{"compound": "wurtzite AlN with 12.5% Ca on the cation sublattice compensated by V_N on 4.17% of N sites", "system": "zero external stress, random alloy modelled by one Al42Ca6N46 SQS", "method": "r2SCAN", "static permittivity perpendicular to c (at fixed strain)": 9.28, "static permittivity along c (at fixed strain)": 11.38}
{"compound": "erbium-doped wurtzite AlN (50% of cation sites)", "system": "zero external stress, random alloy modelled by one Al24Er24N48 SQS", "method": "HSE06", "static permittivity perpendicular to c (at fixed strain)": 10.50, "static permittivity along c (at fixed strain)": 14.90}
{"compound": "P6_3mc GaN", "system": "(0001) film, biaxial in-plane strain of -3%", "method": "r2SCAN+rVV10", "remark": "not checked against measurements", "static permittivity perpendicular to c (at fixed strain)": 8.84, "static permittivity along c (at fixed strain)": 10.19}
{"compound": "wurtzite GaN with Ca on 8.33% of the cation sites and Ti on 8.33% of the cation sites", "system": "(0001) film at -2% biaxial strain, one quasi-random Ga40Ca4Ti4N48 cell", "method": "r2SCAN+rVV10", "remark": "not checked against measurements", "static permittivity perpendicular to c (at fixed strain)": 10.23, "static permittivity along c (at fixed strain)": 12.84}
{"compound": "wurtzite AlN with Y on 16.7% of the cation sites", "system": "(0001) film at +1% biaxial strain, one quasi-random Al40Y8N48 cell", "method": "r2SCAN", "remark": "not checked against measurements", "static permittivity perpendicular to c (at fixed strain)": 9.33, "static permittivity along c (at fixed strain)": 11.69}
{"compound": "strontium-doped wurtzite Zn0.67Mg0.33O (8.33% of cation sites)", "system": "zero external stress, random alloy modelled by one Zn28Mg16Sr4O48 SQS", "method": "r2SCAN", "remark": "not checked against measurements", "static permittivity perpendicular to c (at fixed strain)": 7.68, "static permittivity along c (at fixed strain)": 8.93}
{"compound": "boron-doped wurtzite AlN (4.17% of cation sites)", "system": "(0001) growth plane, +3% biaxial strain, disorder represented by a single quasi-random Al46B2N48 supercell", "method": "r2SCAN", "remark": "not checked against measurements", "static permittivity perpendicular to c (at fixed strain)": 8.83, "static permittivity along c (at fixed strain)": 9.90}
{"compound": "wz-GaN:Ca,Ta with 16.7% Ca and 8.33% Ta as percentages of all cation sites", "system": "zero external stress, random alloy modelled by one Ga36Ca8Ta4N48 SQS", "method": "r2SCAN+rVV10", "remark": "not checked against measurements", "static permittivity perpendicular to c (at fixed strain)": 10.98, "static permittivity along c (at fixed strain)": 12.41}
{"compound": "wurtzite Al0.75Sc0.25N with La on 8.33% of the cation sites", "system": "(0001) film at 0% biaxial strain, one quasi-random Al32Sc12La4N48 cell", "method": "PBEsol", "remark": "not checked against measurements", "static permittivity perpendicular to c (at fixed strain)": 11.45, "static permittivity along c (at fixed strain)": 15.78}
{"compound": "scandium-doped wurtzite AlN (12.5% of cation sites)", "system": "zero external stress, random alloy modelled by one Al42Sc6N48 SQS", "method": "r2SCAN+rVV10", "static permittivity perpendicular to c (at fixed strain)": 8.39, "static permittivity along c (at fixed strain)": 10.39}
{"compound": "wz-Al0.75Sc0.25N:Mg,Si with 2.08% Mg and 2.08% Si as percentages of all cation sites", "system": "zero external stress, random alloy modelled by one Al34Sc12SiMgN48 SQS", "method": "LDA", "static permittivity perpendicular to c (at fixed strain)": 9.43, "static permittivity along c (at fixed strain)": 12.52}
{"compound": "lanthanum-doped wurtzite AlN (33.3% of cation sites)", "system": "(0001) growth plane, -2% biaxial strain, disorder represented by a single quasi-random Al32La16N48 supercell", "method": "r2SCAN", "remark": "not checked against measurements", "static permittivity perpendicular to c (at fixed strain)": 15.64, "static permittivity along c (at fixed strain)": 17.81}
{"compound": "wz-AlN:Zn,Si with 16.7% Zn and 16.7% Si as percentages of all cation sites", "system": "(0001) growth plane, -1% biaxial strain, disorder represented by a single quasi-random Al32Zn8Si8N48 supercell", "method": "r2SCAN+rVV10", "remark": "not checked against measurements", "static permittivity perpendicular to c (at fixed strain)": 8.32, "static permittivity along c (at fixed strain)": 9.53}
{"compound": "boron-doped wurtzite GaN (8.33% of cation sites)", "system": "(0001) growth plane, -1% biaxial strain, disorder represented by a single quasi-random Ga44B4N48 supercell", "method": "r2SCAN+rVV10", "remark": "not checked against measurements", "static permittivity perpendicular to c (at fixed strain)": 9.44, "static permittivity along c (at fixed strain)": 10.89}
{"compound": "wz-GaN:Ca,Sn with 8.33% Ca and 8.33% Sn as percentages of all cation sites", "system": "zero external stress, random alloy modelled by one Ga40Ca4Sn4N48 SQS", "method": "PBEsol", "remark": "not checked against measurements", "static permittivity perpendicular to c (at fixed strain)": 11.00, "static permittivity along c (at fixed strain)": 12.65}
{"compound": "boron-doped wurtzite AlN (8.33% of cation sites)", "system": "(0001) growth plane, -3% biaxial strain, disorder represented by a single quasi-random Al44B4N48 supercell", "method": "r2SCAN+rVV10", "remark": "not checked against measurements", "static permittivity perpendicular to c (at fixed strain)": 7.62, "static permittivity along c (at fixed strain)": 9.33}